| compound | symmetry | method | result |
|---|---|---|---|
| Cu₂HgSiSe₄ | I4̄2m, tetragonal | r2SCAN | single-crystal elastic constant C11 90.1 GPa; single-crystal elastic constant C12 56.6 GPa; single-crystal elastic constant C13 56.0 GPa; single-crystal elastic constant C33 82.6 GPa; single-crystal elastic constant C44 35.0 GPa; single-crystal elastic constant C66 37.5 GPa |
| Sm₂SCl₄ | C2/c, monoclinic | r2SCAN | modulus of rigidity (G) 23.3 GPa; modulus of elasticity 61.0 GPa; Poisson's ratio σ 0.31; theoretical density 4.61 g/cc; bulk modulus −V(∂P/∂V) 52.5 GPa; A^U 0.66 |
| Ni2VAl | Fm-3m | r2SCAN | ħω_p 3.51 eV; Fermi velocity v_F (rms) 2.74 ×10⁵ m/s; interconnect figure of merit ρλ 11.2 ×10⁻¹⁶ Ω m² |
| Hf₂AuAl | P4/mmm, tetragonal | r2SCAN | interband imaginary permittivity ε″ at 3 eV 12; interband imaginary permittivity ε″ at 5 eV 8.1 |